Calculated properties

crystal; case; theory; remark; lowest segregation energy, referenced to a substitutional site in bulk Al3Sc (negative values favour segregation) [eV]
Ti atom occupying one Sc site at a Σ11 (113)/[1-10] symmetric tilt grain boundary in Cu3Au-type Al3Sc; one impurity atom per 1.11 nm²; DFT (r2SCAN); not checked against measurements; -0.18